Calculated properties

Within DFT (r2SCAN), Sc5ZrAs6 (C2/m) is found to have a PDOS(EF) of scandium 3d orbitals per eV per atom of Sc of 0.26, a PDOS(EF) of zirconium 4d orbitals per eV per atom of Zr of 0.47, a PDOS(EF) of arsenic 4s orbitals per eV per atom of As of 0.001 and a PDOS(EF) of arsenic 4p orbitals per eV per atom of As of 0.069. CePdCl6 (P-1, #2) was studied in hybrid DFT (HSE06), where its theoretical band-gap energy equals 1.93 eV. Ca2YPtO6 (P2_1/c, #14) was studied in DFT (r2SCAN), where its magnitude of the Pt spin magnetic moment with spin-orbit coupling equals 0.14 μB and its total spin moment M_spin with spin–orbit coupling (SOC) equals 0.42 μB per formula unit. Sr4Zr3O10 (I4/mmm, #139) was studied in hybrid DFT (HSE06), where its theoretical band-gap energy equals 4.78 eV.